Crystal, System, Functional, Result
second intermediate in the aqueous cleavage of the Si-C bond of Si(OH)2F-CH3 (a cluster model of a low-k organosilicate) by NH2O⁻, "3 further explicit waters, etchant at 1 mol/L, associative path; at this point: adduct", B3LYP-D4/C-PCM, Si-C distance (bond to the leaving group) 1.924 Å
intermediate in the aqueous cleavage of the Si-C bond of Si(OH)2-CH2 in the ring Si(OH)2CH2(SiH2CH2) (a cluster model of SiC or SiCO) by HF2⁻, "3 further explicit waters, etchant at 1 mol/L, associative path; at this point: adduct", B3LYP-D4/C-PCM, Si-C distance (bond to the leaving group) 1.901 Å; Si-F distance (new bond) 1.781 Å; angle between the new bond and the bond to the leaving group 90 degrees
transition state for the gas-phase ligand-exchange reaction Si(CH2CH3)3(CH3) + Zn(C2H5)2 → Si(CH2CH3)4 + Zn(C2H5)(CH3), on the singlet surface, ωB97X-D3(BJ), Si-C distance (breaking bond) 2.36 Å; Si-C Mayer bond order (breaking bond) 0.40; Zn-C distance (breaking bond) 2.12 Å; Zn-C Mayer bond order (breaking bond) 0.49; Si-C distance (forming bond) 2.37 Å; Si-C Mayer bond order (forming bond) 0.44
second transition state in the aqueous cleavage of the Si-C bond of Si(OSiH3)(OH)2-CH3 (a cluster model of a low-k organosilicate) by water (helped by ethylenediamine), "3 further explicit waters, etchant at 1 mol/L, associative path; at this point: Si-C breaks and H transfer", B3LYP-D4/C-PCM, Si-C distance (bond to the leaving group) 2.553 Å; magnitude of the imaginary frequency 990 cm-1